First-principles data

An O atom (bonded to 4 Zn; 3.54 Å from the defect) at an O vacancy holding one H (charge +1; as H on metal; the missing O was bonded to 1 In and 3 Zn; nearest metals Zn at 2.1 Å, Zn at 2.2 Å, Zn at 2.4 Å, In at 2.4 Å and Zn at 3.1 Å) in amorphous In-Zn-O with In:Zn = 1:5 was studied in HSE06 on r2SCAN geometries (remark: such values missed their lab check; a learned potential made the glass; the sign means little, as η is near 1), where its quadrupole coupling C_Q of ¹⁷O equals -2.06 MHz.

An O atom (bonded to 3 In and 1 Zn; 2.67 Å from the defect) at an O vacancy holding two H (charge +2; as one H on metal and a hydroxyl; the missing O was bonded to 4 In; nearest metals In at 1.9 Å, In at 2.0 Å, In at 2.4 Å, In at 2.6 Å and In at 3.3 Å) in amorphous In-Zn oxide (In:Zn = 2:1) was studied in HSE06 on r2SCAN geometries (remark: such values missed their lab check; a learned potential made the glass; includes a lasting rearrangement of the glass; the sign means little, as η is near 1), where its quadrupole coupling C_Q of ¹⁷O equals -2.55 MHz.

An O atom (bonded to 2 In and 1 Ga; 3.78 Å from the defect) at interstitial H (charge -1; as a hydroxyl; nearest metals Ga at 2.5 Å, Ga at 2.6 Å, In at 2.6 Å, Ga at 2.8 Å and In at 2.8 Å) in amorphous In-Ga-O with In:Ga = 1:2 was studied in r²SCAN (remark: such values missed their lab check; a learned potential made the glass; metals trap two of the electrons, and in HSE06 such forms are almost never as stable as charge +1; includes a lasting rearrangement of the glass), where its quadrupole coupling C_Q of ¹⁷O equals 6.01 MHz and its field-gradient asymmetry η equals 0.34.

Within r²SCAN, an O atom (bonded to 1 In, 1 Ga and 2 Zn; to 1 In and 2 Zn without the defect; 3.61 Å from the defect) at interstitial H (charge +1; as a hydroxyl; nearest metals Ga at 2.3 Å, Ga at 2.6 Å, In at 2.8 Å, Zn at 2.9 Å and In at 3.0 Å) in a-InGaZnO4 model prepared by cooling at 3 K/ps (remark: such values missed their lab check; a learned potential made the glass; includes a lasting rearrangement of the glass) is found to have a quadrupole coupling C_Q of ¹⁷O of 2.20 MHz and a field-gradient asymmetry η of 0.23.